Calculated properties

* Ga3ScO6 (R-3), R-3 order with 29% unlike pairs: PBE energy relative to the R3 order -3.266 meV/atom
* ScIn₃O₆ (R-3): PBEsol (remark: doubtful: it includes the strain energy of another functional's geometry) energy relative to the R3 order -7.038 meV/atom
* GaAl3O6 (R-3), R-3 order with 50% unlike pairs: revPBE+D3(BJ) (remark: doubtful: it includes the strain energy of another functional's geometry) energy relative to the R3 order 4.635 meV/atom
* Mg₂TiSiO₆ (R-3), ordered R-3 structure with 0% unlike-atom pairs: rigid-ion Morse (force field) energy relative to the R3 order 0.718 meV/atom
* Sc3GaO6 (R-3): SevenNet-0 (machine-learned potential) energy relative to the R3 order -7.211 meV/atom
* BiInGa₂O₆ (R-3), ordered R-3 structure with 0% unlike-atom pairs: LDA (remark: doubtful: it includes the strain energy of another functional's geometry) energy relative to the R3 order -9.460 meV/atom